Computed values

The reaction O-H* + Ru(tmm)(CO)3 → O-Ru(CO)3(tmm·H)* (Ru(tmm)(CO)3 = tricarbonyl(trimethylenemethane)ruthenium) at a full inhibitor layer of butanethiol (bound by BuSH → C4H9S* + H*; 0.7 per nm²) on dried a-SiO2 with strained, exposed Si sites and 1.4 free OH/nm² (supercell area 1.45 nm², p_gas = 10 Pa) was studied in transition-state theory on rev-vdW-DF2//r2SCAN+rVV10 (remark: not checked against measurements; from a constrained structure, not a true saddle; one patch of a glass that a learned potential made; the slab has a lower form; the true top may be higher; with estimated vibrations), where its log10 of the backward rate constant (s⁻¹) at 250 °C equals 1.5. Within transition-state theory on HSE06-D3(BJ)//r2SCAN+rVV10, MoO2Cl2 adsorbed on a full inhibitor layer of aniline (bound by aniline + OH* → C6H6N* + H2O; 4.9 per nm²), less one molecule per cell, on hydroxylated (0001) surface of wurtzite ZnO with 5.6 bridging OH groups per nm² (supercell area 1.44 nm², p_gas = 10 Pa) (remark: not checked against measurements; the polar slab has an unscreened field; with estimated vibrations) is found to have a log10(equilibrium coverage) of the molecularly adsorbed species at 400 °C, as a fraction of sites and with reactions neglected of -9.0. Within transition-state theory on rev-vdW-DF2//r2SCAN+rVV10, the reaction O-H* + InCp → O-In* + CpH (InCp = (cyclopentadienyl)indium) on amorphous HfO2 film surface with an areal OH density of 6.7/nm² (supercell area 1.19 nm², p_gas = 10 Pa) (remark: this method missed its lab check on sticking probabilities; one patch of a glass that a learned potential made) is found to have an Arrhenius activation energy Ea with the adsorbed state as initial state, T = 250 °C of 0.57 eV, a log10 of the rate constant from the adsorbed state in s⁻¹ at 250 °C of 6.4, a log10 of the backward rate constant (s⁻¹) at 250 °C of 8.3 and a log10 of the reaction probability at 250 °C of -3.7. Within transition-state theory on r2SCAN+rVV10, the reaction [C4H9S]* + MoO2Cl2 → Cl* + [C4H9S]MoO2Cl at a full inhibitor layer of butanethiol (bound by BuSH → C4H9S* + ½ H2; 5.0 per nm²) on (2×1)-O/Mo(110) with 1/2 ML of O at 3-fold sites (supercell area 1.82 nm², p_gas = 10 Pa) (remark: not checked against measurements; from a constrained structure, not a true saddle; the top may be a constrained point on the way into the layer; with estimated vibrations) is found to have an Arrhenius activation energy Ea with the adsorbed state as initial state, T = 400 °C of 1.40 eV, a log10 A (s⁻¹), reaction from the adsorbed state, 400 °C of 12.2, a log10 of the rate constant from the adsorbed state in s⁻¹ at 400 °C of 1.7, a log10 of the backward rate constant (s⁻¹) at 400 °C of 11.7 and a log10 of the reaction probability at 400 °C of -10.4. The reaction Ru(tmm)(CO)3 → C7H5O3Ru* + H* (by C-H scission; Ru(tmm)(CO)3 = tricarbonyl(trimethylenemethane)ruthenium) at a full inhibitor layer of 1,2-ethanedithiol (bound by ethanedithiol → C2H5S2* + ½ H2; 3.2 per nm²) on Ru (0001), bare (1.57 nm² supercell) was studied in rev-vdW-DF2//r2SCAN+rVV10 (remark: not checked against measurements), where its apparent barrier (transition state vs. separated reactants) equals 0.84 eV, its surface reaction barrier starting from the adsorbed state equals 1.20 eV, its ΔETS = ETS(with inhibitor) − ETS(without inhibitor), best site on each surface equals 3.88 eV and its reaction energy with the products still adsorbed, referenced to the separated reactants equals 0.41 eV. The reaction Ru(cymene)(chd) → Ru(cymene)* + chd* (Ru(cymene)(chd) = (1,3-cyclohexadiene)(p-cymene)ruthenium) at a full inhibitor layer of bis(dimethylamino)dimethylsilane (bound by SiMe2(NMe2)2 → SiC4H12N* + C2H6N*; 1.1 per nm²), less one molecule per cell, on pristine TiN(100) (1.78 nm² supercell) was studied in rev-vdW-DF2//r2SCAN+rVV10 (remark: not checked against measurements), where its apparent barrier (transition state vs. separated reactants) equals 0.14 eV, its surface reaction barrier starting from the adsorbed state equals 1.26 eV and its reaction energy with the products still adsorbed, referenced to the separated reactants equals -1.65 eV. Within transition-state theory on HSE06-D3(BJ)//r2SCAN+rVV10, the reaction O-H* + MoO2(acac)2 → O-MoO2(acac)* + Hacac (MoO2(acac)2 = bis(acetylacetonato)dioxomolybdenum) on Cu2O(100) with 5.6 bridging OH per nm² (a model of copper's native oxide) (1.43 nm² cell, gas at 10 Pa) (remark: r2SCAN+rVV10 missed its lab check on sticking probabilities; a lower path may exist; crowded by its periodic images; the saddle covers only part of the step) is found to have a log10 of the reaction probability at 250 °C of 0.0. Within optB88-vdW//r2SCAN+rVV10, the reaction Mo(PhEt)2 → C16H19Mo* + H* (by C-H scission; Mo(PhEt)2 = bis(ethylbenzene)molybdenum) on Cu (111), bare (1.48 nm² supercell) (remark: not checked against measurements; a structure isn't fully relaxed) is found to have a reaction energy with the products still adsorbed, referenced to the separated reactants of -1.23 eV.